DFT results

formula & space group & system & method & remark & result \\
\hline
trigonal Hf2Sn3S6Se4 & P3m1 & pressure: 1 GPa & HSE06+D3 & - & lattice constant a 3.676 Å; lattice constant c 29.90 Å; density 5.796 g/cm³; mean distance to the nearest neighbour 2.580 Å; shortest distance from Se to its first shell of neighbours 2.655 Å; longest distance from Se to its first shell of neighbours 2.657 Å \\
monoclinic C18H12N2O2 & C2 & pressure: 4 GPa & HISS & - & calculated smallest direct gap 3.795 eV \\
orthorhombic Cs2TlBr3 & Immm & - & vdW-DF2 & - & volume 46.4 Å³/atom \\
tetragonal MgFeSn & P4/nmm & AFM ↑↓↑↓ & PBEsol & - & calculated band gap 0.00 eV \\
cubic tetrachlorosilane & I-43m & pressure: 2 GPa & SevenNet-l3i5+D3(BJ) (machine-learned potential) & - & volume 27.3 Å³/atom \\
orthorhombic C4H11NO2Te & Pmn2_1 & - & r²SCAN+D3(BJ) & doubtful & volume 9.0 Å³/atom \\
HgZn4Te5 & R3m & +2% uniaxial strain along [0001] & WC & - & hole mass (harmonic mean over directions) 0.154 m_e \\
Mg4Sn3GeAs8 & P1 & - & HSE06 & - & calculated band gap 1.40 eV \\
monoclinic gallium orthovanadate & P2/c & - & r2SCAN & doubtful & hole mass (harmonic mean over directions) 1.112 m_e \\
C6H12N2S4 & P-1 & at 2 GPa & TASK & - & electron effective mass 0.54 m_e \\
tetragonal bismuth oxyselenide & I4/mmm & under +1.5% shear between [001] and [100] & LDA (VWN) & - & calculated smallest direct gap 1.355 eV \\
hexagonal Hf4ZnC3 & P6_3/mmc & - & r2SCAN & - & calculated band gap 0.00 eV \\
C14 ZrMn2 & P63/mmc & no spin & r2SCAN & - & calculated band gap 0.00 eV \\
Au4Ga3Sb3 & P3m1 & - & PET-OMAD-S (machine-learned potential) & - & elastic constant C44 2.26 GPa; Poisson's ratio (Hill average) 0.461; longitudinal speed of sound in a polycrystal 2.983 km/s; transverse speed of sound in a polycrystal 0.806 km/s; elastic Debye temperature 98.40 K \\
La2Mn17 & R-3m & - & PET-OMat-S (machine-learned potential) & - & volume 13.7 Å³/atom \\
Pb3Cd2S5 & I4/mmm & - & HSE06 & - & formation energy -0.57 eV/atom \\
FeAu2In & Pmmm & +1.5% uniaxial strain along [100] & PET-OMat-S (machine-learned potential) & - & energy relative to the unstrained cell 0.851 meV/atom; uniaxial stress, positive in tension 1.118 GPa \\
monoclinic PtI2Br & C2/c & (001) plane strained biaxially by -1% & r2SCAN & - & volume 32.8 Å³/atom \\
NiAgIn2 & P21/m & - & PBEsol & - & mean distance from the In site to its 12 nearest neighbours 2.990 Å \\
Sc4SnSe3 & Cmmm & - & r2SCAN & - & volume 21.7 Å³/atom \\
Ir3Ni3Cd2 & Pmmm & - & PBEsol & - & bulk modulus 220 GPa \\
rhombohedral Ba3ZnS4 & R-3c & - & r2SCAN & - & electron effective mass 0.90 m_e \\
hexagonal Ti3Co13 & P-6m2 & pressure: 8 GPa & r2SCAN & doubtful & volume 11.0 Å³/atom \\
monoclinic NiCu5 & P2/m & - & HSE12s & - & calculated band gap 0.00 eV \\